First-principles data

an isolated pair of neutral Sc and Ti atoms, lowest electronic state found, head-on collision, by centre-of-mass energy; scalar-relativistic PBE0 (remark: not checked against measurements); apsis of the collision at 1 eV 1.701 Å; apsis of the collision at 3 eV 1.587 Å; apsis of the collision at 10 eV 1.402 Å; apsis of the collision at 30 eV 1.189 Å; apsis of the collision at 100 eV 0.925 Å; apsis of the collision at 300 eV 0.703 Å
(2×1)-reconstructed Si0.5Ge0.5(100) surface with one H bonded to each dimer atom and 0.8 HF per nm² added afterward, recoil ejection of F from the surface, F recoil perpendicular to and away from the surface, site 0.76 Å below the outermost atom, 1 F–Si surface bond, cell area 1.22 nm², 0 K; r2SCAN molecular dynamics (remark: not checked against measurements; from the kinematics of one elastic head-on hit from behind, so not a sputtering threshold); binary-collision lower limit on the He ion energy needed for the threshold recoil 14.1 eV; binary-collision lower limit on the Ne ion energy needed for the threshold recoil 8.12 eV; binary-collision lower limit on the Ar ion energy needed for the threshold recoil 9.28 eV; binary-collision lower limit on the Kr ion energy needed for the threshold recoil 13.5 eV; binary-collision lower limit on the Xe ion energy needed for the threshold recoil 18.4 eV; electron beam energy at the knock-on threshold 66.0 keV
Ru(0001) with its terrace covered by 1.0 F per nm², etch step *RuOF2 + *F → RuOF3(g) (the Ru is an adatom, and takes F from the terrace), cell area 1.01 nm²; RPBE//r2SCAN+rVV10 (remark: not checked against measurements; a structure isn't fully relaxed; its electronic state is in doubt); barrier height 0.57 eV; backward barrier from an intermediate 0.04 eV
amorphous In-Ga-Zn oxide (In:Ga:Zn = 3:1:2), defect-free; LAK on r2SCAN geometries (remark: such values missed their lab check; a learned potential made the glass); mean absolute C_Q(¹⁷O), avg. of 7 quenched samples 3.02 MHz; mean absolute ¹⁷O quadrupolar coupling constant C_Q (minimum of 7 quenched samples) 2.78 MHz; average absolute oxygen-17 quadrupole coupling constant C_Q (largest of 7 quenched samples) 3.26 MHz; scatter (1σ) of the mean size of the quadrupole coupling C_Q of ¹⁷O (over 7 quenched samples) 0.16 MHz; mean size of the quadrupole coupling C_Q of ⁶⁷Zn (mean over 7 quenched samples) 20.6 MHz; mean size of the quadrupole coupling C_Q of ⁶⁷Zn (lowest of 7 quenched samples) 18.4 MHz
amorphous In-Ga oxide (In:Ga = 1:2), O atom (bonded to 3 Ga; 3.01 Å from the defect) at an O vacancy holding two H (charge +2; as one H on metal and a hydroxyl; the missing O was bonded to 4 Ga; nearest metals Ga at 1.8 Å, Ga at 2.0 Å, Ga at 2.2 Å, Ga at 2.2 Å and Ga at 3.3 Å); r2SCAN (remark: such values missed their lab check; a learned potential made the glass); ¹⁷O quadrupole coupling C_Q (eQV_zz/h) -6.02 MHz; η (EFG) 0.79
slab of Mo(110) with preadsorbed O (0.50 ML, 2×1 pattern, threefold hollow positions) and 10.7 Cl atoms subsequently adsorbed per nm², cell area 1.12 nm²; r2SCAN+rVV10 (remark: a rebuilt layer, which a real surface needn't reach; from a provisional projection); bond-averaged Cl-Mo ICOHP for added Cl atoms with Mo coordination number 3 -2.22 eV; mean chlorine–molybdenum bond order (ICOBI) for added chlorine bound to 3 Mo 0.32
phosphosilicate glass (PSG) with P:Si = 1:8 (Si32P4O74 model), reaction P=O + NH3 → P(NH2)-OH of one molecule with one P=O bond, reaction at one representative 1.46 Å bond, the attacked phosphorus lying 1.46, 1.55, 1.57 and 1.58 Å from its four bonded O atoms, the double-bonded oxygen joined to 1 P; PBE0-D3(BJ) on r2SCAN+rVV10 geometries (remark: the same calculation in r2SCAN+rVV10 missed its lab check on reaction energies; the glass is a bond-switching model); net reaction energy E_rxn (reference: molecule in vacuum and empty glass matrix, negative values favorable) 0.79 eV
otherwise clean, siloxane-terminated (0001) surface of α-quartz SiO2 at an adsorbed HBr coverage of 1.4 nm⁻², cell area 1.44 nm²; r2SCAN+rVV10 (remark: a rebuilt layer, which a real surface needn't reach; from a provisional projection); ICOHP_avg,before of retained Si–O back bonds for surface Si that ends up bonded to 1 added Br -9.12 eV; mean ICOHP of the intact Si–O back bonds after modification, for surface Si bonded to 1 added Br -8.75 eV
Zr(C12H22N2Si2)2(s), molecular crystal in the C2/c structure, primitive cell of 2 formula units; rev-vdW-DF2; average Zr–N bond length 2.087 Å; average Zr–C bond length 2.917 Å; intermolecular d_min(C···H) 2.59 Å; min. intermol. H-H dist. 2.31 Å; min. intermol. C-C dist. 3.53 Å
beta-trisilicon tetranitride, Ir_Si, M_tot = 1 μ_B at q = -2, M_tot = 0 μ_B at q = -3, metastable state at q = -2; HSE06 (remark: the spin is unsure); generalised configuration coordinate offset ΔQ between the -2 and -3 charge states 5.10 amu^½ Å; largest atomic displacement between the -2 and -3 charge states 0.76 Å
gaseous 1,3-diisopropyltriazene (Htriaz), C atom (bonded to 3 H and C; C-C 1.53 Å; one of 2 alike), isolated molecular species; RPBE ΔSCF on r2SCAN+rVV10 geometries; binding energy Eb of the carbon 1s level with respect to the vacuum level on a scale anchored to one measured peak 290.47 eV; C 1s core-level shift with respect to C bound to 4 H atoms in gaseous CH4 -0.37 eV
the first transition state in the aqueous cleavage of the Ge-Si bond of Ge(SiH3)(OH)2-SiH3 (a cluster model of SiGe) by HF with acetic acid, 3 further explicit waters, etchant at 1 mol/L, its parts already together, associative path; at this point: Ge-F forms and 2 H transfers; ωB97M-V/SMD//B3LYP-D4; Ge(central)–Si(leaving) Wiberg index 0.95; charge of the central Ge in Knizia's intrinsic atomic orbital scheme 0.84 e; net atomic charge of the leaving Si from IAO population analysis 0.44 e; Wiberg bond index of the forming Ge–F bond 0.10